First-principles data

Calculations on HfNiSi (Pnma) with r2SCAN yield a crystallographic density Dx of 10.18 g/cm³, an energy relative to competing phases of -44 meV/atom, a cohesive energy of 6.14 eV per atom and a total density of states (TDOS) at EF of 0.122 per eV per atom.

Calculations on monoclinic As2TeSe2 (Cm) with r2SCAN yield a crystallographic density Dx of 4.37 g/cm³, an energy relative to competing phases of 40 meV/atom and a cohesive energy of 2.67 eV per atom.

Calculations on rhombohedral Cs2LiInF6 (R-3m) with r2SCAN yield a crystallographic density Dx of 4.89 g/cm³, an energy relative to competing phases of 17 meV/atom and a cohesive energy of 4.07 eV per atom.

Calculations on Na4BCO3 (P-31m) with PBE yield a crystallographic density Dx of 2.01 g/cm³, an energy relative to competing phases of 242 meV/atom and a cohesive energy of 4.37 eV per atom.